First-principles data

1. TiCu2Al (P63/mmc): DFT (r2SCAN) formation energy -0.3 eV/atom
2. Zr5TeS3 (Cm): DFT (LDA) (remark: doubtful: it includes the strain energy of another functional's geometry) formation energy -1.4 eV/atom
3. MoPtTi (Cmmm): SevenNet-l3i5 (machine-learned potential) (remark: doubtful: it relaxed to a cell whose proportions differ from the given one's by over 8%) formation energy -0.5 eV/atom
4. Cr3Si-type Nb3Rh: hybrid DFT (HSE06) (remark: doubtful: it includes the strain energy of another functional's geometry) formation energy -0.4 eV/atom
5. Ru6Al (R-3): DFT (PBEsol) formation energy 0.2 eV/atom
6. AuIn2SnBi (P3m1): PET-OMat-S (machine-learned potential) formation energy 0.0 eV/atom
7. Co3PtN (P-4m2): MACE-MPA-0 (machine-learned potential) (remark: not the ground state) formation energy -0.1 eV/atom
8. CaLaSeS (P4mm): hybrid DFT (HSE06) formation energy -2.2 eV/atom
9. Sr2RuAlO6 (Fm-3m): hybrid DFT (HSE06) (remark: not the ground state) formation energy -2.4 eV/atom
10. CsK2I3 (P-3m1): PET-MAD-S 1.6+D3(BJ) (machine-learned potential) formation energy -1.9 eV/atom
11. Mn3Fe6Ni4Pt2 (P-1): DFT (PBEsol) (remark: doubtful) formation energy 0.0 eV/atom
12. MnPd8 (I4/mmm), magnetic ordering: ferromagnetic: hybrid DFT (HSE06) (remark: doubtful) formation energy -0.3 eV/atom
13. Ta2W3Ti2 (R-3m): SCAN+rVV10 formation energy 0.0 eV/atom
14. MoRu8 (I4/mmm): LAK (remark: doubtful: it includes the strain energy of another functional's geometry) formation energy 0.1 eV/atom
15. Sc2SbSe (Pmmn): hybrid DFT (HSE06) formation energy -1.4 eV/atom
16. PuSi3 (Pm-3m): DFT (LDA) (remark: not the ground state) formation energy -0.5 eV/atom
17. IrTi4Al5 (P4/mmm): PET-MAD-S 1.6 (machine-learned potential) formation energy -0.6 eV/atom
18. Ag3HfF7 (Cm): DFT (PBEsol) formation energy -2.2 eV/atom
19. Cu3Ag (Pmmn): MS-PBEl (remark: doubtful: it includes the strain energy of another functional's geometry) formation energy 0.1 eV/atom
20. thortveitite (Sc2Si2O7) (C2/m): DFT (LDA) (remark: doubtful: it includes the strain energy of another functional's geometry) formation energy -3.6 eV/atom
21. ordered LaIr2Ge0.5Sn1.5 (P-4m2): DFT (r2SCAN) formation energy -0.7 eV/atom
22. LiSr2AgP2 (Amm2): DFT (PBEsol) formation energy -0.9 eV/atom
23. NpGa6 (P4/mmm): DFT (r2SCAN) (remark: doubtful: it includes the strain energy of another functional's geometry) formation energy 0.4 eV/atom
24. In2Ga4SeS5 (Cm): rev-vdW-DF2 formation energy -0.6 eV/atom